DFT results

With r2SCAN+SOC, we obtain for a neutral H interstitial in TiW2B6 in R-3m (36-atom cell) a density of states within about 0.4 eV of the Fermi level of 0.352 states/eV per atom.

Calculations on Ag substituting for Fe in FeI2 in P-3m1 (1 in 8) with rev-vdW-DF2 yield a density of states within about 0.4 eV of the Fermi level of 1.008 states/eV per atom, a spin polarisation near the Fermi level of -12.09 %, a net spin moment of the cell of 3.322 μB and a largest spin moment on one atom of 3.401 μB.

With LDA, we obtain for a N substitutional on O (site 3 of 6) in monoclinic CdO6Sn5 in Pm, #6 (16.7% N) a density of states within about 0.4 eV of the Fermi level of 0.178 states/eV per atom.

Calculations on Pd12Zr2GeSi3 in P-6 with PBE yield a density of states within about 0.4 eV of the Fermi level of 0.372 states/eV per atom.

Calculations on orthorhombic CCeMo2Si2 in Cmmm, #65 (under +1% of biaxial strain in the (110) plane (on the ordered crystal's own axes)) with PBEsol yield a density of states within about 0.4 eV of the Fermi level of 1.003 states/eV per atom.

Calculations on Pb substituting for Bi in BiVSe4 in P-6m2 (1 in 4) with PBE yield a density of states within about 0.4 eV of the Fermi level of 0.631 states/eV per atom, a spin polarisation near the Fermi level of -7.52 %, a net spin moment of the cell of 3.909 μB and a largest spin moment on one atom of 1.019 μB.

With vdW-DF, we obtain for Ta substituting for Mo in HfMoSe3Te in P3m1 (1 in 4) a density of states within about 0.4 eV of the Fermi level of 0.512 states/eV per atom.

With PBEsol, we obtain for S substituting for Cl in a sheet of YCl (5.56% S) a density of states within about 0.4 eV of the Fermi level of 1.101 states/eV per atom.

Calculations on a Nb substitutional on W (site 1 of 2) in monoclinic MoSi8W3 in P2/m, #10 (1 in 6) with PBE yield a density of states within about 0.4 eV of the Fermi level of 0.183 states/eV per atom.

Calculations on BaReO3 in Pm-3m with r²SCAN yield a density of states within about 0.4 eV of the Fermi level of 0.564 states/eV per atom.

Calculations on Ti3VSi8 in C222 with r²SCAN yield a density of states within about 0.4 eV of the Fermi level of 0.287 states/eV per atom.

Calculations on N substituting for C (next to 4 Ti and 2 W) in Ti3WC2 in Ima2 (1 in 8) with r²SCAN yield a density of states within about 0.4 eV of the Fermi level of 0.587 states/eV per atom.